Simulation summary

With BEEF-vdW, we obtain for a bismuth dopant on a magnesium site in MgV<sub>2</sub>O<sub>4</sub> (space group I4<sub>1</sub>/amd, #141) (substituted fraction x = 1/4) (remark: not the ground state) a density of states within about 0.4 eV of the Fermi level of 0.502 states/eV per atom, a spin polarisation near the Fermi level of 94.41 %, a net spin moment of the cell of 17 μB and a largest spin moment on one atom of 2.020 μB.

Calculations on Cu2ZnGa2Se2S3 (space group Cm) with r2SCAN meta-GGA yield an onset of strong absorption (10 per μm) of 2.358 eV, a reflectance at 589 nm of 26.08 %, a refractive index at 589 nm of 3.044, an extinction coefficient at 589 nm of 0.345, a refractive index at 193 nm of 2.567 and an extinction coefficient at 193 nm of 1.979.

With HSE06 hybrid DFT, we obtain for a neutral O interstitial in MgCu5Ga2 (space group P4/mmm) (32-atom cell) a density of states within about 0.4 eV of the Fermi level of 0.211 states/eV per atom.

Calculations on the (010) surface of ScZrGa4 (space group Imm2) (6.6 Å film) with r²SCAN+SOC yield a theoretical band gap of 0.00 eV.

Calculations on an indium dopant on a vanadium site in ScVO<sub>4</sub> (scandium vanadate) (space group C2/c, #15) (substituted fraction x = 1/4) with DFT-LDA yield a net spin moment of the cell of 2 μB and a largest spin moment on one atom of 0.642 μB.

Calculations on an antimony dopant on a tin site in L21 TiNi<sub>2</sub>Sn (substituted fraction x = 1/8) with r²SCAN+SOC yield a substitution energy of 0.16 eV.

Calculations on MgScGa (space group P31m, #157) with HSE06 hybrid DFT yield a density of states within about 0.4 eV of the Fermi level of 0.240 states/eV per atom.

Calculations on a (001)-oriented film of BaSnBi<sub>2</sub> (≈9-Å-thick layer with the outermost Bi substituted by As, indices in the ordered crystal's lattice basis) with HSE06 hybrid DFT (remark: doubtful: the cells may differ in a second way, such as a distortion that only some of them made, so their differences needn't come from the stated change) yield a work function of 3.80 eV.

With DFT (PBEsol), we obtain for a (1 0 0)-oriented surface of NiSi (nickel monosilicide) (space group Pmmn, #59) (5.9 Å slab) a density of states within about 0.2 eV of the Fermi level of 0.374 states/eV per atom.

With HISS, we obtain for the (100) surface of Li2SrAsH (space group Cmcm) (8.4 Å film) an ionization potential of 4.21 eV.

Calculations on Sn substituting for Ge in Sc5Ge3 (space group P63/mcm) (1 in 12) with r2SCAN meta-GGA yield a lattice constant a of 7.976 Å, a lattice constant c of 5.920 Å, a mean distance from the doped site to its 11 nearest neighbours of 3.056 Å and a change in volume per atom of 1.376 %.

With HSE06 hybrid DFT, we obtain for a (110) film of Ba3Zn2Ge4 (about 8 Å thick (on the ordered crystal's own axes), with Mg for the outermost Zn) a work function of 2.76 eV.

Calculations on a 2D slab of TaMoSe<sub>4</sub> (space group Cm, #8) (2-layer-thick film) with DFT (PBEsol) (remark: doubtful) yield a work function of 5.31 eV.

Calculations on a neutral missing tungsten atom (next to 4 Ti and 4 W) in TiTaW<sub>2</sub> (space group F-43m, #216) (32-atom supercell) with BEEF-vdW yield a density of states within about 0.4 eV of the Fermi level of 1.131 states/eV per atom.

With DFT-LDA, we obtain for Rb<sub>2</sub>NaRhCl<sub>6</sub> (space group P-3m1, #164) a theoretical smallest direct gap of 1.731 eV.

With r²SCAN+rVV10, we obtain for the neutral oxygen self-interstitial in RaMn<sub>2</sub>O<sub>3</sub> (space group C2/m, #12) (36-atom supercell, elemental reference states) (remark: doubtful: it includes the strain energy of another functional's geometry) a defect formation energy of -1.87 eV.

Calculations on CsRb3Pt2Bi4 (space group Amm2) with GW (G0W0 from r²SCAN) yield a theoretical band gap of 0.70 eV.

Calculations on the (010) surface of BaSr2RhO5 (space group Immm) (5.9 Å film) with DFT (PBEsol) yield a net moment of 0.10 μB per atom.

With TASK, we obtain for the (110) surface of RbKNaSb (space group F-43m) (11.5 Å film) an ionization potential of 2.11 eV.

Calculations on a (001) film of MgLa3Al (about 11 Å thick ({110} on the underlying tetragonal axes)) with HSE06 hybrid DFT yield a density of states within about 0.2 eV of the Fermi level of 0.718 states/eV per atom.

Calculations on a (100)-oriented film of Fr<sub>2</sub>SnI<sub>4</sub> (ca. 9 Å thick, in the ordered crystal's own setting) with HSE06 hybrid DFT yield an ionization potential of 4.91 eV.

Calculations on Rh3Cu (space group R-3m) with r²SCAN-L (remark: doubtful: it includes the strain energy of another functional's geometry) yield an energy of formation of 0.04 eV per atom.

With BEEF-vdW, we obtain for the (11-20) surface of La2YO3 (space group P-3m1) (10.5 Å film) a work function of 3.00 eV.

With HSEsol, we obtain for cubic strontium ferrate(IV) a density of states within about 0.4 eV of the Fermi level of 0.076 states/eV per atom, a spin polarisation near the Fermi level of 99.48 % and a largest spin moment on one atom of 3.575 μB. In the lab, it shows an ordered moment of 2.7 μB (perovskite, for Fe, 77 K, helical spin structure).

Calculations on Co<sub>6</sub>Al<sub>5</sub>CdSi<sub>3</sub> (space group P31m, #157) (well-separated dopants) with DFT (PBEsol) yield a density of states within about 0.4 eV of the Fermi level of 0.622 states/eV per atom.

With r2SCAN meta-GGA, we obtain for a (0 1 0)-oriented surface of Ti<sub>6</sub>VRh<sub>5</sub> (space group Cmmm, #65) (6.4 Å slab) a work function of 4.39 eV.

With HSE06 hybrid DFT, we obtain for a (1 0 0)-oriented surface of Ba<sub>2</sub>Bi<sub>2</sub>S<sub>5</sub> (space group C2/m, #12) (11.8 Å slab) a theoretical band gap of 1.85 eV.

With HSE12, we obtain for a neutral S vacancy (site 7 of 7) in TaW3S7Te (space group P3m1) (36-atom cell) a density of states within about 0.4 eV of the Fermi level of 0.054 states/eV per atom.

Calculations on Ag substituting for Si (site 2 of 3) in SiO2 (space group C2/m) (1 in 12) with HSE06 hybrid DFT yield a theoretical widest gap near the Fermi level of 3.911 eV, a theoretical gap between filled and empty levels of 1.279 eV, a net spin moment of the cell of 1 μB and a largest spin moment on one atom of 0.407 μB. Experiment gives undoped SiO2 (phase not stated) a band gap of 9.0 eV (300 K).

Calculations on a (0 1 0)-oriented surface of Sc<sub>2</sub>PdCuAl<sub>4</sub> (space group Amm2, #38) (10.3 Å slab) with DFT (PBEsol) yield a surface energy of 1.76 J/m².

With MACE-MPA-0 (machine-learned potential), we obtain for TiNi<sub>3</sub>Zn<sub>2</sub> (space group P-3m1, #164) an energy of formation of -0.34 eV per atom.

With DFT-LDA, we obtain for a neutral missing phosphorus atom in Al<sub>4</sub>PAsSb<sub>2</sub> (space group P3m1, #156) (32-atom supercell) (remark: doubtful) a net spin moment of the cell of 0.317 μB and a largest spin moment on one atom of 0.025 μB.